optB86b-vdW on r²SCAN geometries predicts that Ni impurity in pentatitanium trisilicide (Ti$_5$Si$_3$) [P6$_3$/mcm] (rich limits set by the pure elements or spontaneous vacancies, ignoring other compounds) (remark: the same calculation in r2SCAN missed its lab check; a lower electronic state may exist; this route is in doubt) has an equilibrium activation energy of diffusion by Ti vacancies, from its most stable site (Ti-rich) of 6.52 eV and an equilibrium activation energy of diffusion by Ti vacancies, from its most stable site (Si-rich) of 3.92 eV.
RPBE on r²SCAN geometries gives dissolved Co in TiSi2 [Fddd] (rich limits set by the pure elements or spontaneous vacancies, ignoring other compounds) (remark: the same calculation in r2SCAN missed its lab check; this route is in doubt) an equilibrium activation energy of diffusion by Ti vacancies, from its most stable site (Ti-rich) of 8.48 eV, an equilibrium activation energy of diffusion by Si vacancies, from its most stable site (Ti-rich) of 1.87 eV, an equilibrium activation energy of diffusion by Ti vacancies, from its most stable site (Si-rich) of 5.77 eV and an equilibrium activation energy of diffusion by Si vacancies, from its most stable site (Si-rich) of 3.80 eV.
RPBE on r²SCAN geometries gives Ru impurity in titanium carbide (TiC) [Fm-3m] (rich limits set by the pure elements or spontaneous vacancies, ignoring other compounds) (remark: the same calculation in r2SCAN missed its lab check; this route is in doubt) an equilibrium activation energy of diffusion by Ti vacancies, from its most stable site (Ti-rich) of 8.45 eV and an equilibrium activation energy of diffusion by Ti vacancies, from its most stable site (C-rich) of 7.94 eV.
optB86b-vdW on r²SCAN geometries gives Mo impurity in TiRu [Pm-3m] (rich limits set by the pure elements or spontaneous vacancies, ignoring other compounds) (remark: the same calculation in r2SCAN missed its lab check) an equilibrium activation energy of diffusion by Ti vacancies, from its most stable site (Ru-rich) of 4.84 eV and an equilibrium activation energy of diffusion by Ti vacancies, from its most stable site (Ti-rich) of 9.04 eV.